formula & space group & case & theory & result \\
\hline
ZrN & I4/mmm & C substituting for N, under -3% of biaxial strain in the (001) plane, 25% C & LDA & density of states N(E) averaged over approximately E$_{F}$ ± 0.4 eV 0.269 states/eV per atom \\
Y$_{2}$TaNbO$_{8}$ & P1 & - & GGA-PBEsol & conduction-band effective mass 1.44 mₑ \\